Q: What does r²SCAN give for IrO₄Y (P2₁/c, No. 14)?
A: The G-modulus is 60 GPa and the E is 155 GPa.

Q: What does r²SCAN give for AsMg₂N₃ (Cmc2₁, No. 36)?
A: The G-modulus is 77 GPa and the E is 196 GPa.

Task: estimate the r²SCAN result for NiPdSi₂ (Pmc2₁, No. 26).
Answer: G-modulus 77 GPa and E 202 GPa

Task: estimate the r²SCAN result for C₁₁Nb₆Zr₆ (C2/m, No. 12).
Answer: G-modulus 169 GPa and E 411 GPa

Task: estimate the r²SCAN result for Ag₄Cu₃ (I4/mmm, No. 139).
Answer: G-modulus 33 GPa and E 91 GPa

Task: estimate the r²SCAN result for N₈SiTi₇ (Fm-3m, No. 225).
Answer: G-modulus 177 GPa and E 441 GPa

Q: What does r2SCAN+rVV10 give for spinel CdLa₂Se₄?
A: The G-modulus is 15 GPa and the E is 41 GPa.

Q: What does PBEsol give for BSZr₂ (P6₃/mmc, No. 194)?
A: The G-modulus is 108 GPa and the E is 262 GPa.

Q: What does r²SCAN give for Nb₄Zr (C2/m, No. 12)?
A: The G-modulus is 15 GPa and the E is 44 GPa.

Q: What does r2SCAN+rVV10 give for AsGa₄Se₃ (I4/mmm, No. 139)?
A: The G-modulus is 39 GPa and the E is 100 GPa.

Task: estimate the r²SCAN result for AuCu₄Th (F-43m, No. 216).
Answer: G-modulus 44 GPa and E 120 GPa

Experiment gives Si2W (I4/mmm) a shear modulus of 204 GPa and a Young's modulus of 468 GPa.
Q: What does r²SCAN give for tetragonal Si₂W (I4/mmm, No. 139)?
A: The G-modulus is 208 GPa and the E is 482 GPa.

Task: estimate the r²SCAN result for NiSi₃Y (Cmmm, No. 65).
Answer: G-modulus 94 GPa and E 227 GPa

Task: estimate the r2SCAN+rVV10 result for BiTh3Te2 (P4/mmm).
Answer: G-modulus 55 GPa and E 136 GPa

Task: estimate the r²SCAN result for alpha-O₇Sr₂V₂ (P-1, No. 2).
Answer: G-modulus 25 GPa and E 67 GPa

Q: What does r²SCAN give for In₄O₉Ra₃ (R-3m, No. 166)?
A: The G-modulus is 51 GPa and the E is 134 GPa.

Task: estimate the r2SCAN+rVV10 result for Bi₂Hf₄Mn (I4/mcm, No. 140).
Answer: G-modulus 55 GPa and E 135 GPa

Q: What does r2SCAN+rVV10 give for O₆Sc₃Y (P2₁/m, No. 11)?
A: The G-modulus is 94 GPa and the E is 242 GPa.

Q: What does r²SCAN give for CoFeGaV (F-43m, No. 216)?
A: The G-modulus is 110 GPa and the E is 276 GPa.

Task: estimate the r²SCAN result for Hf₂Si₄Ti₃ (P2₁/c, No. 14).
Answer: G-modulus 111 GPa and E 269 GPa

Q: What does r²SCAN give for Na2La2Ti3O10 (I4/mmm)?
A: The G-modulus is 67 GPa and the E is 173 GPa.

Q: What does r2SCAN+rVV10 give for Cd₈Hg₃OsSe₁₂ (P1, No. 1)?
A: The G-modulus is 13 GPa and the E is 35 GPa.

Task: estimate the r²SCAN result for Fe₃NiSi (R3m, No. 160).
Answer: G-modulus 72 GPa and E 192 GPa

Task: estimate the r²SCAN result for CuGe₁₆O₄₈Sr₁₅ (I4mm, No. 107).
Answer: G-modulus 125 GPa and E 305 GPa